First-principles data

With r2SCAN+D4, we obtain for a neutral Al antisite on the As site (site 5 of 5) in orthorhombic GaAl5PAs5 [Pmm2] (24-atom host supercell, chemical potentials taken from the elemental phases) a formation enthalpy of 4.12 eV.
Calculations on a neutral B interstitial in Pd3Cu13 [Amm2] (32-atom cell, Pd-rich) with PET-OMAD-S (machine-learned potential) yield a formation enthalpy of 0.63 eV.
Calculations on a neutral Hf vacancy (site 2 of 2) in Hf3ZrNb2N6 [P-6m2] (48-atom cell, from the pure elements) with HSE06 (remark: doubtful: it includes the strain energy of another functional's geometry) yield a formation enthalpy of 3.48 eV.
With MS1, we obtain for the neutral Nb vacancy in monoclinic potassium aluminum niobium oxide (KAl2NbO6) [C2/c] (40-atom host supercell, chemical potentials taken from the elemental phases) (remark: doubtful: it includes the strain energy of another functional's geometry) a formation enthalpy of 14.86 eV.
With r2SCAN+SOC, we obtain for the neutral Te vacancy (5-fold site) in tetragonal calcium lanthanum telluride (CaLa6Te8) [I4/mmm] (30-atom host supercell, chemical potentials taken from the elemental phases) (remark: doubtful: it includes the strain energy of another functional's geometry) a formation enthalpy of 4.56 eV.
Calculations on a neutral Sn antisite on the Hf site (site 1 of 2) in trigonal hafnium tantalum tin sulfide (Hf2TaSnS8) [P3m1] (48-atom host supercell, chemical potentials taken from the elemental phases) with rVV10 yield a formation enthalpy of 4.11 eV.
With MACE-MPA-0 (machine-learned potential), we obtain for the neutral Sn vacancy (next to 9 Mg and 3 Sn) in orthorhombic Mg-Sn compound Mg4Sn3 [Immm] (supercell of 35 atoms, under magnesium-rich conditions) a formation enthalpy of 0.55 eV.
With r2SCAN+D3(BJ), we obtain for a neutral Zr interstitial in triclinic Hf2Zr2S3Se5 [P1] (48-atom host supercell, chemical potentials taken from the elemental phases) a formation enthalpy of -1.80 eV.
Calculations on the neutral Pd vacancy (site 1 of 5) in tetragonal Ti-Pd-Sn compound TiPd14Sn [P4/mmm] (32-atom host supercell, chemical potentials taken from the elemental phases) with PBEsol yield a formation enthalpy of 1.64 eV.
With r2SCAN, we obtain for a neutral Co vacancy (site 1 of 2) in FeCoNiB3 [Pm] (48-atom cell, from the pure elements) (remark: doubtful) a formation enthalpy of 1.41 eV.
Calculations on the neutral Zn vacancy (next to 4 Te) in trigonal Cd4Zn4S5Te3 [P3m1] (48-atom host supercell, chemical potentials taken from the elemental phases) with r2SCAN yield a formation enthalpy of 1.91 eV.
With WC, we obtain for the neutral Mo vacancy in trigonal Nb2MoCN2 [P3m1] (24-atom host supercell, chemical potentials taken from the elemental phases) (remark: doubtful: it includes the strain energy of another functional's geometry) a formation enthalpy of 5.52 eV.
Calculations on a neutral P antisite on the Sb site (site 1 of 4) in orthorhombic In2Al3PSb4 [Imm2] (50-atom host supercell, chemical potentials taken from the elemental phases) with r2SCAN+D4 (remark: doubtful: it includes the strain energy of another functional's geometry) yield a formation enthalpy of -0.29 eV.
With r2SCAN+rVV10, we obtain for the neutral Ge vacancy in rhombohedral manganese nickel germanide (Mn2Ni3Ge) [R-3m] (24-atom host supercell, chemical potentials taken from the elemental phases) (remark: doubtful: it includes the strain energy of another functional's geometry) a formation enthalpy of 2.77 eV.
Calculations on a neutral P vacancy in RbNa2Cu3P2 [R-3m] (32-atom cell, from the pure elements) with LDA (remark: doubtful: it includes the strain energy of another functional's geometry) yield a formation enthalpy of 3.02 eV.
Calculations on a neutral B vacancy (site 1 of 3) in Ti3WMo2B4 [Amm2] (30-atom cell, from the pure elements) with r2SCAN+SOC yield a formation enthalpy of 2.93 eV.
With PBEsol, we obtain for a neutral Pd-on-Mg antisite (next to 2 Ca, 9 Mg and 1 Pd) in CaMg11Pd [P-1] (26-atom cell, from the pure elements) a formation enthalpy of -1.26 eV.
With LDA, we obtain for a neutral Br vacancy (5-fold site) in Rb2ZrBr6 [I4/m] (36-atom cell, from the pure elements) (remark: doubtful: it includes the strain energy of another functional's geometry) a formation enthalpy of 3.61 eV.
Calculations on a neutral Zn antisite on the Ca site in hexagonal calcium zinc silicide (CaZnSi) [P6_3/mmc] (24-atom host supercell, chemical potentials taken from the elemental phases) with HSE06 (remark: doubtful: it includes the strain energy of another functional's geometry) yield a formation enthalpy of 2.72 eV.
With HSE06, we obtain for a neutral Ag antisite on the Mg site in tetragonal Ca-Mg-Ag compound Ca4MgAg3 [P4/mmm] (32-atom host supercell, chemical potentials taken from the elemental phases) (remark: doubtful: it includes the strain energy of another functional's geometry) a formation enthalpy of -0.72 eV.
Calculations on the neutral Ti vacancy in tetragonal Ti-Cu-Al compound TiCuAl [I4mm] (27-atom host supercell, chemical potentials taken from the elemental phases) with LDA (remark: doubtful: it includes the strain energy of another functional's geometry) yield a formation enthalpy of 2.62 eV.
Calculations on a neutral C interstitial defect in tetragonal Ca-Hf-Pd compound Ca3HfPd4 [P4/mmm] (32-atom host supercell, chemical potentials taken from the elemental phases) with LAK (remark: doubtful: it includes the strain energy of another functional's geometry) yield a formation enthalpy of 0.34 eV.
Calculations on the neutral Mo vacancy (next to 6 Ge and 4 Si) in monoclinic WMo2Ge3Si3 [Cm] (27-atom host supercell, chemical potentials taken from the elemental phases) with MS1 (remark: doubtful: it includes the strain energy of another functional's geometry) yield a formation enthalpy of 3.05 eV.
With PET-OMat-S+D3(BJ) (machine-learned potential), we obtain for the neutral Br vacancy in hexagonal KHBr2 [P6_3/mmc] (32-atom host supercell, chemical potentials taken from the elemental phases) a formation enthalpy of 3.65 eV.